| crystal | symmetry | system | functional | calculated direct gap E_g,dir [eV] | observed |
|---|---|---|---|---|---|
| HfTiO4 | I-4m2 | -3% biaxial strain in the (100) plane, other dimensions held | r2SCAN+rVV10 | 2.970 | - |
| anatase hafnium oxide | - | at p = 9 GPa | HSE06@PBE | 6.597 | HfO2 (phase not stated) at ambient pressure: smallest direct gap = 5.9 eV |